Calculated properties

Compound & Space group & Case & Theory & Remark & Result \\
\hline
CoSn₄(110) surface & I4₁/acd & 4.3 Å film & DFT-PBEsol & - & mean nearest-neighbor separation 2.533 Å; z_max − z_min of the slab's atomic positions 3.785 Å; closest atom–atom distance 2.482 Å \\
Pd3Se4 & P-1 & I substituting for Se (5-fold site), 1 in 20 & hybrid DFT (HSE06) & doubtful: it includes the strain energy of another functional's geometry & substitution energy 0.7 eV \\
MoNiB₂ & P2₁/m & neutral Ni vacancy (V_Ni), 32-atom cell, from the pure elements & DFT (LDA) & doubtful: it includes the strain energy of another functional's geometry & formation energy E_f 2.1 eV \\
ordered Mg₀.₂₅Zn₀.₇₅O & - & slab cut parallel to the (100) plane, about 11 Å thick, with Cu for the outermost Zn & DFT-PBEsol & - & vacuum work function 4.9 eV \\
TaNb₂VC₂(11-20) surface & P3m1 & 7.7 Å film & DFT-PBEsol & - & vacuum work function 3.5 eV \\
MnPdPt₄ & C2/m & - & DFT (r2SCAN) & not the ground state & mean interatomic distance between platinum and its 12 nearest neighbouring atoms 2.775 Å; mean interatomic distance between palladium and its 12 nearest neighbouring atoms 2.772 Å \\
hexagonal CsAlF4 & P-62m & Sn substituting for Al, 1 in 6 & r2SCAN+D3(BJ)-ATM & - & calculated maximum gap around the Fermi energy 4.004 eV; calculated occupied-unoccupied gap 0.928 eV \\
Hf₂Ta₂V₃C₇ & R-3m & Zr atom occupying a Ta lattice site (Zr_Ta), 16.7% Zr & BLYP & - & density of states within about 0.4 eV of the Fermi energy 0.419 states/eV per atom \\
TiIn₃(100) surface & I4/mmm & 8.3 Å film & DFT-PBEsol & - & vacuum work function 4.3 eV \\
Cd2GeTe4 & I-42m & - & hybrid DFT (HSE06) & doubtful & hole eff. mass (directional harmonic avg.) 0.388 m0 \\
Ag₄Al₇(100) surface & C2/m & 9.1 Å film & vdW-DF3-opt1 & - & calculated VBM–CBM gap 0.0 eV \\
Cd₂Ge₂AsP₃ & C2 & - & hybrid DFT (HSE06) & - & calculated VBM–CBM gap 1.4 eV \\
La₄Te₇ & Cmm2 & neutral Te vacancy (V_Te) (6-fold site), 33-atom cell & DFT (r2SCAN) & - & average displacement of first-nearest-neighbor atoms away from the defect site -0.010 Å; largest atomic shift in the host crystal 0.342 Å \\
Au₅Cu & - & slab cut parallel to the (010) plane, about 8 Å thick ({11-20} on the underlying hexagonal axes), with Li for the outermost Au & DFT (r2SCAN) & - & density of states within about 0.2 eV of the Fermi energy 0.334 states/eV per atom \\
MgAgCu₂(100) surface & I4/mmm & 9.6 Å film & SCAN+rVV10 & - & density of states within about 0.2 eV of the Fermi energy 0.410 states/eV per atom \\
In2Al2AsSb3 & Pm & neutral Sb vacancy (site 2 of 3), 32-atom cell, from the pure elements & r2SCAN+rVV10 & doubtful & formation energy E_f 2.3 eV \\
MgZn₂O₃(10-10) surface & P-3m1 & 10.4 Å film & MACE-MPA-0 (machine-learned potential) & - & surface energy σ 2.0 J/m^2 \\
TlMnAsI₆ & P312 & neutral I self-interstitial (Iᵢ), 27-atom cell & vdW-DF2 & - & calculated occupied-unoccupied gap 0.385 eV \\
LaAu₅ & P6/mmm & Zn atom occupying an Au lattice site (Zn_Au) (6-fold site), 10% Zn & r2SCAN+D4 & - & density of states within about 0.4 eV of the Fermi energy 0.551 states/eV per atom \\
Ta2WVS8 & Pmm2 & - & r2SCAN+D3(BJ) & - & V/N 19 Å^3/atom \\
Hf₁₀Zn₄AlGa & Cmmm & - & DFT (r2SCAN) & - & mean interatomic distance between gallium and its 12 nearest neighbouring atoms 3.042 Å \\
BiNiF6 & R-3 & Zn substituting for Ni, 1 in 4 & MS0 & doubtful: the cells may differ in a second way, such as a distortion that only some of them made, so their differences needn't come from the stated change & highest spin moment of any atom 0.873 μ_B \\
Sn3Ge2 & Cm & neutral Sn vacancy (site 2 of 6), 30-atom cell, Ge-rich & hybrid DFT (HSE06) & doubtful: it includes the strain energy of another functional's geometry & formation energy E_f 2.5 eV \\
ZrSnSe4 & P21/m & sheet, 1 layer & HSE12s & - & IP 6.5 eV \\